Computed values

Formula & Space group & System & Theory & Remark & Result \\
\hline
TaMoIr₂ & P4/mmm & substitutional manganese impurity at the iridium site, site fraction 1/16 & GGA-PBEsol & - & DOS near EF (about ±0.4 eV) 0.783 states/eV per atom; spin polarization P close to the Fermi level -2.79 %; net spin magnetization integrated over the cell 1.922 Bohr magnetons; maximum atom-resolved spin moment 2.232 Bohr magnetons \\
SrCaCu2P2 & P-3m1 & neutral Ca vacancy, 24-atom cell, from the pure elements & AM05 & doubtful: it includes the strain energy of another functional's geometry & formation enthalpy 3.6 eV \\
Be₂Cu₄Sn₂PS₇ & Ima2 & intermediate pair & r²SCAN & - & shortest P–P distance 3.685 Å \\
Rb₂ScAgF₆ & R3̄ & - & r²SCAN & - & cell parameter a 6.265 Å; unit-cell edge length c 15.05 Å \\